{"formula": "tetragonal Sr₂ZrSnO₆", "sg": "P4/mbm", "case": "(100) face, 5.8 Å film", "xc": "rigid-ion Morse (force field)", "surface energy [J/m2]": 1.60}
{"formula": "monoclinic NbW₃S₅Se₃", "sg": "Cm", "xc": "PET-OMAD-S (machine-learned potential)", "remark": "doubtful: it includes the strain energy of another functional's geometry", "formation energy from the elements [eV atom⁻¹]": -0.86}